First-principles data

Q: What does optB88-vdW//rev-vdW-DF2 give for the decomposition of surface-bound CH3CCH to surface-bound CH3CC and hydrogen adatom on Mo(321) (remark: the same calculation in rev-vdW-DF2 missed its lab check)?
A: The Ea from the adsorbed reactant is 0.74 eV and the transition-state energy relative to the gas-phase reactant is -2.85 eV.

Task: estimate the RPBE//rev-vdW-DF2 result for the reaction H2* → 2 H* on Si-terminated hexagonal MoSi2(10-11).
Answer: Ea from the adsorbed reactant 0.80 eV and transition-state energy relative to the gas-phase reactant 0.81 eV

Q: What does rev-vdW-DF2 give for the reaction CH3OH* → CH3* + OH* on Ru(0001) precovered with 1.9 (EtCp) per nm² (1.59 nm² cell) (remark: this method missed its lab check on clean surfaces' barriers; a structure isn't fully relaxed)?
A: The Ea from the adsorbed reactant is 1.48 eV, the activation barrier for the back reaction starting from separately adsorbed products is 2.30 eV and the transition-state energy relative to the gas-phase reactant is 0.93 eV.

Task: estimate the r2SCAN+rVV10//rev-vdW-DF2 result for *CNH2 → *CNH + *H on CoSi2(111) (Si-terminated) (remark: the same calculation in rev-vdW-DF2 missed its lab check).
Answer: Ea from the adsorbed reactant 1.25 eV

Q: What does r2SCAN+rVV10//rev-vdW-DF2 give for the step with initial state CN* and final state C* + N* on Rh (111) (remark: the same calculation in rev-vdW-DF2 missed its lab check; the slab's lower magnetic state isn't used)?
A: The Ea from the adsorbed reactant is 1.47 eV.

Q: What does r2SCAN+rVV10//rev-vdW-DF2 give for the surface reaction Al(acac)(CH3)(ads) → Al(CH3)(ads) + acac(ads) on CoAl(110) with Al/Co termination (acac: acetylacetonate) (remark: the same calculation in rev-vdW-DF2 missed its lab check; the program warned about an electronic state; the saddle has no imaginary mode on a rigid slab; DFT didn't follow the whole path; the slab's lower magnetic state isn't used)?
A: The Ea from the adsorbed reactant is 0.86 eV.

Q: What does optB88-vdW//rev-vdW-DF2 give for the reaction Ti(CH3CH(CH3)O)2(NH3)* → Ti(CH3CH(CH3)O)2* + NH3* on N/Ti-terminated TiN(100) (remark: the same calculation in rev-vdW-DF2 missed its lab check)?
A: The Ea from the adsorbed reactant is 0.47 eV.

Q: What does RPBE//rev-vdW-DF2 give for the reaction C2* → 2 C* on Si-terminated HfSi(210) (axes b < c < a) (remark: the saddle has no imaginary mode on a rigid slab; the surface itself rearranges)?
A: The Ea from the adsorbed reactant is 1.75 eV.

Q: What does rev-vdW-DF2 give for the decomposition of surface-bound CHC to surface-bound C2 and hydrogen adatom on Ir(211) (remark: this method missed its lab check)?
A: The Ea from the adsorbed reactant is 1.07 eV.

Task: estimate the r2SCAN+rVV10//rev-vdW-DF2 result for the reaction Mo((CH3)3CN)2(N(CH3)2)(NH3)* → Mo((CH3)3CN)2(NH3)* + N(CH3)2* on Mo/N-terminated β-Mo2N(001) (remark: the same calculation in rev-vdW-DF2 missed its lab check; the program warned about an electronic state; the barrier may be too low, as DFT didn't follow the whole path).
Answer: Ea from the adsorbed reactant 0.97 eV

Q: What does rev-vdW-DF2 give for the reaction CH3F* → CH3* + F* on Al-terminated Al3Ti(110) (remark: this method missed its lab check)?
A: The Ea from the adsorbed reactant is 0.54 eV and the transition-state energy relative to the gas-phase reactant is 0.30 eV.

Q: What does optB88-vdW//rev-vdW-DF2 give for the dissociation of adsorbed CH2CC into adsorbed CHCC and adsorbed H on the Si-terminated (021) surface of C49-TiSi2 (indexed with a < c < b) (remark: the same calculation in rev-vdW-DF2 missed its lab check)?
A: The Ea from the adsorbed reactant is 0.96 eV.

Task: estimate the RPBE//rev-vdW-DF2 result for the reaction Ni(Cp)* → Ni* + (Cp)* on Al/Ni-terminated NiAl(110) precovered with 12.8 Al per nm² (surface cell area 0.94 nm²) (remark: the barrier may be too high, as the path starts above the reactants' lowest state; the saddle is mainly another motion than the bond's breaking).
Answer: Ea from the adsorbed reactant 1.02 eV

Q: What does optB88-vdW//rev-vdW-DF2 give for Ni(PF3)* → Ni* + PF3* on the Ni/Si-terminated NiSi(111) surface (remark: the same calculation in rev-vdW-DF2 missed its lab check)?
A: The Ea from the adsorbed reactant is 0.95 eV.

Q: What does rev-vdW-DF2 give for dissociation of adsorbed SiH2I into adsorbed SiHI and an adsorbed H atom on Ni-terminated δ-Ni2Si(100) (axes b < a < c) (remark: this method missed its lab check; a pose with a barely broken bond is lower)?
A: The Ea from the adsorbed reactant is 0.45 eV.

Task: estimate the rev-vdW-DF2 result for *C2H5 → *C2H4 + *H on Al3Ta(110) (Al-terminated) (remark: this method missed its lab check).
Answer: Ea from the adsorbed reactant 1.28 eV

Q: What does rev-vdW-DF2 give for CHC dissociation into CH and atomic C on the Al-terminated (001) surface of θ-CuAl2 (remark: this method missed its lab check; the surface itself rearranges)?
A: The Ea from the adsorbed reactant is 0.93 eV.

Task: estimate the rev-vdW-DF2 result for the reaction PF2* → PF* + F* on Co/Si-terminated CoSi(100) (remark: this method missed its lab check).
Answer: Ea from the adsorbed reactant 0.36 eV

Q: What does r2SCAN+rVV10//rev-vdW-DF2 give for decomposition of adsorbed C2H6 to 2 CH3* on tetragonal WSi2(112) terminated by Si (remark: the same calculation in rev-vdW-DF2 missed its lab check)?
A: The Ea from the adsorbed reactant is 2.01 eV and the transition-state energy relative to the gas-phase reactant is 1.77 eV.

Q: What does rev-vdW-DF2 give for decomposition of adsorbed CHCC to adsorbed CH and adsorbed C2 on the Ni(111) surface (remark: this method missed its lab check)?
A: The Ea from the adsorbed reactant is 1.14 eV.